Simulation summary

[DFT-r2SCAN] glassy InGaZnO₄, In atom (neighbours O at 2.08, 2.17, 2.18, 2.19 and 2.22 Å; nearest metal Zn at 2.92 Å; 2.35 Å from the defect) at an O vacancy (charge +1; the missing O was bonded to 2 In, 1 Ga and 1 Zn; nearest metals Ga at 1.7 Å, In at 2.4 Å, Zn at 2.6 Å, In at 2.8 Å and Zn at 3.2 Å) (remark: not checked against measurements; a learned potential made the glass; this method's Ga and In couplings were 30 to 70% too small in two measured radicals; the isotropic part lacks core polarization; this form is never the stable one in HSE06): A_iso(¹¹⁵In) = 496 MHz, smallest-magnitude principal value of the ¹¹⁵In hyperfine tensor = 475 MHz, ¹¹⁵In HFCC (intermediate-magnitude principal component) = 477 MHz, ¹¹⁵In A-tensor principal value (largest by absolute value) = 536 MHz
[DFT-r2SCAN] non-crystalline In–Ga–Zn oxide with [In]:[Ga]:[Zn] = 2:1:1, In atom (neighbours O at 2.13, 2.15, 2.21, 2.23, 2.27 and 2.37 Å; nearest metal Zn at 3.08 Å; 4.11 Å from the defect) at an O vacancy (charge +1; the missing O was bonded to 1 In, 1 Ga and 1 Zn; nearest metals Ga at 1.7 Å, In at 1.9 Å, Zn at 2.0 Å, Ga at 3.2 Å and Zn at 3.5 Å) (remark: not checked against measurements; a learned potential made the glass; this method's Ga and In couplings were 30 to 70% too small in two measured radicals; the isotropic part lacks core polarization; this form is never the stable one in HSE06): A_iso(¹¹⁵In) = 52.8 MHz, smallest-magnitude principal value of the ¹¹⁵In hyperfine tensor = 51.9 MHz, ¹¹⁵In HFCC (intermediate-magnitude principal component) = 52.1 MHz, ¹¹⁵In A-tensor principal value (largest by absolute value) = 54.6 MHz
[LAK on r2SCAN geometries] non-crystalline In–Ga–Zn oxide with [In]:[Ga]:[Zn] = 3:1:2, In atom (neighbours O at 2.10, 2.15, 2.17, 2.20, 2.21 and 2.21 Å; nearest metal Zn at 2.93 Å; 4.2 Å from the defect) at interstitial H (charge 0; as H on metal; nearest metals Zn at 1.7 Å, In at 2.6 Å, In at 2.7 Å, Zn at 3.0 Å and Ga at 3.0 Å) (remark: a learned potential made the glass; the structure isn't a minimum in HSE06; the isotropic part lacks core polarization; this form is never the stable one in HSE06): A_iso(¹¹⁵In) = 16.6 MHz, smallest-magnitude principal value of the ¹¹⁵In hyperfine tensor = 13.3 MHz, ¹¹⁵In HFCC (intermediate-magnitude principal component) = 13.8 MHz, ¹¹⁵In A-tensor principal value (largest by absolute value) = 22.7 MHz
[HSE06 on r2SCAN geometries] non-crystalline In–Ga–Zn oxide with [In]:[Ga]:[Zn] = 1:2:1, In atom (neighbours O at 2.05, 2.14, 2.15, 2.18 and 2.35 Å; nearest metal Zn at 2.98 Å; 7.22 Å from the defect) at an O vacancy holding one H (charge 0; as H on metal; the missing O was bonded to 1 In, 1 Ga and 1 Zn; nearest metals In at 2.0 Å, Zn at 2.1 Å, Ga at 2.5 Å, Ga at 3.2 Å and Zn at 3.5 Å) (remark: not checked against measurements; a learned potential made the glass; this method's Ga and In couplings were 30 to 70% too small in two measured radicals; the isotropic part lacks core polarization; this form is never the stable one in HSE06): A_iso(¹¹⁵In) = 27.2 MHz, smallest-magnitude principal value of the ¹¹⁵In hyperfine tensor = 26.1 MHz, ¹¹⁵In HFCC (intermediate-magnitude principal component) = 26.2 MHz, ¹¹⁵In A-tensor principal value (largest by absolute value) = 29.2 MHz
[DFT-r2SCAN] amorphous ternary oxide containing indium and gallium in a mole ratio of 1 to 2, In atom (neighbours O at 2.13, 2.17, 2.18, 2.26, 2.26 and 2.38 Å; nearest metal Ga at 3.31 Å; 4.84 Å from the defect) at an O vacancy holding one H (charge 0; as H on metal; the missing O was bonded to 1 In and 2 Ga; nearest metals Ga at 1.6 Å, Ga at 1.7 Å, In at 2.9 Å, Ga at 3.1 Å and Ga at 3.2 Å) (remark: not checked against measurements; a learned potential made the glass; this method's Ga and In couplings were 30 to 70% too small in two measured radicals; the isotropic part lacks core polarization; this form is never the stable one in HSE06): A_iso(¹¹⁵In) = 101 MHz, smallest-magnitude principal value of the ¹¹⁵In hyperfine tensor = 98.0 MHz, ¹¹⁵In HFCC (intermediate-magnitude principal component) = 98.0 MHz, ¹¹⁵In A-tensor principal value (largest by absolute value) = 107 MHz
[DFT-r2SCAN] amorphous In-Ga oxide (In:Ga = 2:1), In atom (neighbours O at 2.03, 2.11, 2.11, 2.21 and 2.23 Å; nearest metal Ga at 2.97 Å; 4.57 Å from the defect) at an O vacancy (charge +1; the missing O was bonded to 2 In and 2 Ga; nearest metals In at 1.8 Å, Ga at 2.0 Å, In at 2.3 Å, Ga at 2.8 Å and Ga at 3.4 Å) (remark: not checked against measurements; a learned potential made the glass; it may ionize in a larger cell; this method's Ga and In couplings were 30 to 70% too small in two measured radicals; the isotropic part lacks core polarization; this form is never the stable one in HSE06): A_iso(¹¹⁵In) = 135 MHz, smallest-magnitude principal value of the ¹¹⁵In hyperfine tensor = 132 MHz, ¹¹⁵In HFCC (intermediate-magnitude principal component) = 133 MHz, ¹¹⁵In A-tensor principal value (largest by absolute value) = 140 MHz
[DFT-r2SCAN] non-crystalline In–Ga–Zn oxide with [In]:[Ga]:[Zn] = 4:2:3, In atom (neighbours O at 2.09, 2.12, 2.21, 2.23 and 2.26 Å; H at 2.04 Å; nearest metal Ga at 3.01 Å; 2.04 Å from the defect) at interstitial H (charge 0; as H on metal; nearest metals Zn at 1.8 Å, In at 2.0 Å, Zn at 3.1 Å, In at 3.1 Å and Zn at 3.1 Å) (remark: a learned potential made the glass; the structure isn't a minimum in HSE06; this method's Ga and In couplings were 30 to 70% too small in two measured radicals; the isotropic part lacks core polarization; this form is never the stable one in HSE06): A_iso(¹¹⁵In) = -55.0 MHz, smallest-magnitude principal value of the ¹¹⁵In hyperfine tensor = -4.0 MHz, ¹¹⁵In HFCC (intermediate-magnitude principal component) = -78.0 MHz, ¹¹⁵In A-tensor principal value (largest by absolute value) = -82.0 MHz
[LAK on r2SCAN geometries] non-crystalline In–Ga–Zn oxide with [In]:[Ga]:[Zn] = 5:1:6, In atom (neighbours O at 2.07, 2.07, 2.13, 2.20 and 2.31 Å; nearest metal Ga at 3.21 Å; 3.05 Å from the defect) at interstitial H (charge 0; as H on metal; nearest metals Zn at 1.7 Å, Zn at 1.8 Å, Ga at 2.9 Å, In at 3.0 Å and Zn at 3.1 Å) (remark: a learned potential made the glass; the structure isn't a minimum in HSE06; the isotropic part lacks core polarization; this form is never the stable one in HSE06): A_iso(¹¹⁵In) = -51.5 MHz, smallest-magnitude principal value of the ¹¹⁵In hyperfine tensor = -49.7 MHz, ¹¹⁵In HFCC (intermediate-magnitude principal component) = -51.5 MHz, ¹¹⁵In A-tensor principal value (largest by absolute value) = -53.3 MHz